First-principles data

* 4H-SiC in No. 186, vacant Si site (Va_Si), 4H polytype, charge -2, spin 1, on the quasi-cubic site of Si, about Cs symmetry, nucleus: C with 3 Si at 1.83 Å, with the most spin: HSE06 hybrid DFT (remark: not fully relaxed) principal ¹³C hyperfine value (smallest in size) 34.7 MHz, principal ¹³C hyperfine value (middle in size) 35.2 MHz, principal ¹³C hyperfine value (largest in size) 112 MHz, core-polarization part of the isotropic ¹³C hyperfine coupling -29.4 MHz